Formula  Method  Remark  Result
cubic RhSi (111) on a monoclinic Pt3Si (11-1) substrate, fit 2  r²SCAN+rVV10  -  work of separation (WoS) 3.59 J m⁻²; minimum distance across the interface d_min 2.25 Å; contact potential difference Φ(RhSi) − Φ(Pt3Si) -0.436 eV
P63/mmc AuSn(0001) on Fm-3m Pt(111)  r²SCAN+rVV10  -  work of separation (WoS) 2.85 J m⁻²; minimum distance across the interface d_min 2.68 Å; contact potential difference Φ(AuSn) − Φ(Pt) -1.45 eV
tetragonal MnAl (101) on a cubic K2Se (111) substrate  r²SCAN+rVV10  this method failed a lab check: work of separation  work of separation (WoS) 0.327 J m⁻²
cubic V (100) on a TaN (10-10) (P-6m2) substrate  r²SCAN+rVV10  -  work of separation (WoS) 4.88 J m⁻²; minimum distance across the interface d_min 1.90 Å; contact potential difference Φ(V) − Φ(TaN) -1.40 eV
rhombohedral LiRhO2 (10-14) on a monoclinic Ga2O3 (100) substrate  r²SCAN+rVV10  -  work of separation (WoS) 2.51 J m⁻²; minimum distance across the interface d_min 1.98 Å; interface dipole barrier -0.316 eV
Fm-3m Pd(100) on Fd-3m Ti2C(100)  r²SCAN+rVV10  -  work of separation (WoS) 4.20 J m⁻²; minimum distance across the interface d_min 2.12 Å; contact potential difference Φ(Pd) − Φ(Ti2C) 1.34 eV
hexagonal HfB2 (0001) on a TiSi2 (001) (Fddd) substrate  r²SCAN+rVV10  -  work of separation (WoS) 4.33 J m⁻²; minimum distance across the interface d_min 2.61 Å; contact potential difference Φ(HfB2) − Φ(TiSi2) 1.11 eV
cubic RuAl (100) on a tetragonal MoO2 (001) substrate, fit 4  r²SCAN+rVV10  -  work of separation (WoS) 3.50 J m⁻²; minimum distance across the interface d_min 1.97 Å; contact potential difference Φ(RuAl) − Φ(MoO2) -0.128 eV
rhombohedral KNO3 (11-20) on a cubic GeTe (100) substrate  r²SCAN+rVV10  -  work of separation (WoS) 0.234 J m⁻²; minimum distance across the interface d_min 2.84 Å; interface dipole barrier -0.278 eV
I41/amd Sn(110) on I4/mcm Ni2B(211), fit 3  r²SCAN+rVV10  -  work of separation (WoS) 2.54 J m⁻²; minimum distance across the interface d_min 2.44 Å; contact potential difference Φ(Sn) − Φ(Ni2B) -0.779 eV
P42/mnm NiF2(101) on Pnma GeSe(100)  r²SCAN+rVV10  -  work of separation (WoS) 0.368 J m⁻²; minimum distance across the interface d_min 2.59 Å; interface dipole barrier 0.276 eV
cubic Co2MnSi (110) on a tetragonal ZnCN2 (110) substrate  r²SCAN+rVV10  this method failed a lab check: work of separation  work of separation (WoS) 1.02 J m⁻²
cubic PbSe (110) on a monoclinic InTaO4 (110) substrate  r²SCAN+rVV10  -  work of separation (WoS) 0.664 J m⁻²; minimum distance across the interface d_min 2.33 Å; interface dipole barrier -0.140 eV
Fm-3m CeO2(111) on P-3m1 SnSe2(0001)  r²SCAN+rVV10  -  work of separation (WoS) 0.439 J m⁻²; minimum distance across the interface d_min 3.35 Å; interface dipole barrier 0.392 eV
monoclinic Bi2Se3O10 (110) on a cubic Si (100) substrate, fit 2  r²SCAN+rVV10  -  work of separation (WoS) 1.16 J m⁻²; minimum distance across the interface d_min 1.71 Å; interface dipole barrier -0.313 eV
cubic Mo (111) on a hexagonal Pt2Si3 (0001) substrate  r²SCAN+rVV10  -  work of separation (WoS) 4.23 J m⁻²; minimum distance across the interface d_min 2.45 Å; contact potential difference Φ(Mo) − Φ(Pt2Si3) -0.412 eV